Task: estimate the r2SCAN+SOC result for Zn2CdS2Se in P3m1, no. 156.
Answer: ΔE_f -0.63 eV atom⁻¹

Q: What does r²SCAN give for Mg2PbGeSb4 in I-4, no. 82?
A: The ΔE_f is -0.13 eV atom⁻¹.

Q: What does GGA-PBEsol give for Sn2PbTe3 in P6322, no. 182?
A: The ΔE_f is -0.26 eV atom⁻¹.

Q: What does r²SCAN give for MgLaAgIn in F-43m, no. 216?
A: The ΔE_f is -0.42 eV atom⁻¹.

Q: What does rVV10 give for LuAg2 in I4/mmm, no. 139?
A: The ΔE_f is -0.32 eV atom⁻¹.

Task: estimate the r²SCAN result for K2AsOF5 in I4mm, no. 107.
Answer: ΔE_f -2.54 eV atom⁻¹

Task: estimate the LDA+SOC result for NaLiTa2S4 in P-3m1, no. 164.
Answer: ΔE_f -1.43 eV atom⁻¹

Q: What does MS-PBEl give for Zr2W3N5 in P-6m2, no. 187 (remark: doubtful: it includes the strain energy of another functional's geometry)?
A: The ΔE_f is -0.58 eV atom⁻¹.